First-principles data

DFT (LDA) run on bilayer of GaSe-type Ga2SSe (S-Ga-Ga-Se from the bottom) on H-MoTe2 in AbA CaaC stacking, sites lettered from the bottom, anions in capitals, strained to a common lattice (remark: not checked against measurements) finished: Ev vs. top-surface vacuum level = -4.969 eV, CBM energy referenced to the top-surface vacuum level = -3.922 eV
rev-vdW-DF2 with spin-orbit coupling run on bilayer of H-MoSTe (S-Mo-Te from the bottom) on H-MoSTe (Te-Mo-S from the bottom) in AbA CbC stacking, sites lettered from the bottom, anions in capitals (remark: not checked against measurements) finished: valence band edge Ev at the zone centre relative to the vacuum above the top surface = -3.773 eV, layer 1 contribution to the VBM (layers counted from the bottom) = 50 %, layer 2 contribution to the VBM (layers counted from the bottom) = 50 %, conduction band edge Ec at 0.56 of the Γ–K distance from the zone center, relative to the vacuum level on the upper side = -3.602 eV, wavefunction weight on layer 1 from the bottom at the conduction band edge Ec = 50 %, wavefunction weight on layer 2 from the bottom at the conduction band edge Ec = 50 %
DFT (LDA) run on bilayer of H-WSTe (Te-W-S from the bottom) on H-WSTe (S-W-Te from the bottom) in AbA BaB stacking, sites lettered from the bottom, anions in capitals (remark: not checked against measurements) finished: Ev vs. top-surface vacuum level = -5.938 eV, CBM energy referenced to the top-surface vacuum level = -4.887 eV
HSE06 on r2SCAN+rVV10 geometries run on a 4-layer stack of GaS in AbbA CaaC AbbA BccB stacking, sites lettered from the bottom, anions in capitals (remark: not checked against measurements) finished: valence band edge Ev at the zone centre relative to the vacuum above the top surface = -6.273 eV, layer 1 contribution to the VBM (layers counted from the bottom) = 13 %, layer 2 contribution to the VBM (layers counted from the bottom) = 37 %, layer 3 contribution to the VBM (layers counted from the bottom) = 37 %, layer 4 contribution to the VBM (layers counted from the bottom) = 13 %, conduction band minimum at M relative to the top vacuum level = -3.717 eV